Simulation summary

formula & space group & functional & bulk modulus [GPa] \\
\hline
CrThAsO$_6$ & P-31c, no. 163 & r2SCAN+U & 196 \\
Hf$_4$ZrAl$_3$C$_7$ & P3m1, no. 156 & DFT-r2SCAN & 217 \\
PrBiHf$_2$O$_7$ & P2$_1$, no. 4 & DFT-r2SCAN & 120 \\
ThRhSn & P-62m, no. 189 & r2SCAN+rVV10 & 133 \\